Computed values

NbVO5 in Cm, (010) surface, 5.6 Å film
functional: DFT-PBEsol
average nearest-neighbour interatomic distance: 1.732 angstrom
film thickness measured between the outermost atomic centers: 4.973 angstrom
shortest interatomic distance: 1.594 angstrom

vaesite (NiS$_2$), (001)-oriented surface, 8.3-Å-thick slab
functional: DFT-PBEsol
average nearest-neighbour interatomic distance: 2.149 angstrom
film thickness measured between the outermost atomic centers: 6.835 angstrom
shortest interatomic distance: 2.082 angstrom

monoclinic ZrTiO$_4$(001) surface in P2$_1$, #4, 5.1-Å-thick slab
functional: DFT-r2SCAN
average nearest-neighbour interatomic distance: 1.942 angstrom
film thickness measured between the outermost atomic centers: 4.397 angstrom
shortest interatomic distance: 1.901 angstrom

heazlewoodite (Ni$_3$S$_2$), (10$\bar{1}$1)-oriented surface, 4.1-Å-thick slab
functional: DFT-PBE
average nearest-neighbour interatomic distance: 2.214 angstrom
film thickness measured between the outermost atomic centers: 2.079 angstrom
shortest interatomic distance: 2.202 angstrom

cubic MgLaAuAl(110) surface in F$\bar{4}$3m, #216, 12.7-Å-thick slab
functional: DFT-PBE
average nearest-neighbour interatomic distance: 2.982 angstrom
film thickness measured between the outermost atomic centers: 10.86 angstrom
shortest interatomic distance: 2.943 angstrom

monoclinic Ni$_2$GeSi(100) surface in P2$_1$, #4, 9.2-Å-thick slab
functional: DFT-PBEsol
average nearest-neighbour interatomic distance: 2.329 angstrom
film thickness measured between the outermost atomic centers: 8.056 angstrom
shortest interatomic distance: 2.242 angstrom

RbF in Fm-3m, (001) surface, 16.4 Å film
functional: DFT (LDA)
average nearest-neighbour interatomic distance: 2.712 angstrom
film thickness measured between the outermost atomic centers: 13.69 angstrom
shortest interatomic distance: 2.691 angstrom

orthorhombic Ge$_2$NI in Pmn2$_1$, #31, ultrathin sheet, thickness 1 layer
functional: rev-vdW-DF2
average nearest-neighbour interatomic distance: 2.183 angstrom
separation of the outermost nuclei along the surface normal: 6.902 angstrom
a-axis lattice constant: 3.771 angstrom
unit-cell parameter b: 5.130 angstrom

CuPt-ordered In$_2$PAs(11$\bar{2}$0) surface in R3m, #160, 6.3-Å-thick slab
functional: DFT-PBEsol
average nearest-neighbour interatomic distance: 2.558 angstrom
film thickness measured between the outermost atomic centers: 4.836 angstrom
shortest interatomic distance: 2.514 angstrom

orthorhombic TiWSi$_4$(110) surface in F222, #22, 8.1-Å-thick slab
functional: DFT-PBEsol
average nearest-neighbour interatomic distance: 2.478 angstrom
film thickness measured between the outermost atomic centers: 7.306 angstrom
shortest interatomic distance: 2.430 angstrom

15R-ZnS(11$\bar{2}$0) surface in R3m, #160, 5.7-Å-thick slab
functional: DFT-PBEsol
average nearest-neighbour interatomic distance: 2.263 angstrom
film thickness measured between the outermost atomic centers: 4.068 angstrom
shortest interatomic distance: 2.234 angstrom

AlAs, (110) slab, thickness ~12 Å, P replacing the outermost As atoms
functional: DFT-PBE
average nearest-neighbour interatomic distance: 2.419 angstrom
separation of the outermost nuclei along the surface normal: 10.27 angstrom
substituent–host NN distance in the slab: 2.370 angstrom

LiGaAsI in R3m, (11-20) surface, 10.4 Å film
functional: DFT-PBE
average nearest-neighbour interatomic distance: 2.563 angstrom
film thickness measured between the outermost atomic centers: 9.059 angstrom
shortest interatomic distance: 2.375 angstrom

Ba2SrPbO in P4/mmm
functional: DFT-PBE
remark: doubtful
average nearest-neighbour interatomic distance: 2.917 angstrom
a-axis lattice constant: 5.481 angstrom
average nearest-neighbor distance around Ba (CN = 2): 2.740 angstrom

Bi, (0001) slab, thickness ~8 Å, Sb replacing the outermost Bi atoms
functional: DFT-PBEsol
average nearest-neighbour interatomic distance: 3.022 angstrom
separation of the outermost nuclei along the surface normal: 5.422 angstrom
substituent–host NN distance in the slab: 3.022 angstrom

bcc In(001) surface, 9.3-Å-thick slab
functional: DFT-r2SCAN
average nearest-neighbour interatomic distance: 3.199 angstrom
film thickness measured between the outermost atomic centers: 7.150 angstrom
shortest interatomic distance: 3.174 angstrom

rhombohedral WSiC$_2$(11$\bar{2}$0) surface in R3m, #160, 7.7-Å-thick slab
functional: DFT-PBEsol
average nearest-neighbour interatomic distance: 1.887 angstrom
film thickness measured between the outermost atomic centers: 6.503 angstrom
shortest interatomic distance: 1.800 angstrom

Ti2SiGe in C2/m, (010) surface, 9.1 Å film
functional: DFT-r2SCAN
average nearest-neighbour interatomic distance: 2.612 angstrom
film thickness measured between the outermost atomic centers: 7.632 angstrom
shortest interatomic distance: 2.518 angstrom

orthorhombic MnCoNi$_2$(110) surface in Pmmm, #47, 6.2-Å-thick slab
functional: DFT-PBE
average nearest-neighbour interatomic distance: 2.460 angstrom
film thickness measured between the outermost atomic centers: 4.508 angstrom
shortest interatomic distance: 2.426 angstrom

rhombohedral TaNbC$_2$(11$\bar{2}$0) surface in R$\bar{3}$m, #166, 6.2-Å-thick slab
functional: DFT (LDA)
average nearest-neighbour interatomic distance: 2.102 angstrom
film thickness measured between the outermost atomic centers: 4.662 angstrom
shortest interatomic distance: 2.050 angstrom

orthorhombic Pt$_2$GeSi(100) surface in Pmn2$_1$, #31, 5.5-Å-thick slab
functional: DFT-PBE
average nearest-neighbour interatomic distance: 2.432 angstrom
film thickness measured between the outermost atomic centers: 3.814 angstrom
shortest interatomic distance: 2.392 angstrom

trigonal AlBN$_2$(11$\bar{2}$0) surface in P3m1, #156, 7.1-Å-thick slab
functional: DFT-r2SCAN
average nearest-neighbour interatomic distance: 1.589 angstrom
film thickness measured between the outermost atomic centers: 5.970 angstrom
shortest interatomic distance: 1.433 angstrom

hexagonal FePd(10$\bar{1}$0) surface in P6$_3$/mmc, #194, 9.2-Å-thick slab
functional: DFT-PBEsol
average nearest-neighbour interatomic distance: 2.562 angstrom
film thickness measured between the outermost atomic centers: 7.940 angstrom
shortest interatomic distance: 2.472 angstrom

rhombohedral Sn$_4$As$_3$(10$\bar{1}$1) surface in R$\bar{3}$m, #166, 3.5-Å-thick slab
functional: DFT-PBEsol
average nearest-neighbour interatomic distance: 2.669 angstrom
film thickness measured between the outermost atomic centers: 2.539 angstrom
shortest interatomic distance: 2.637 angstrom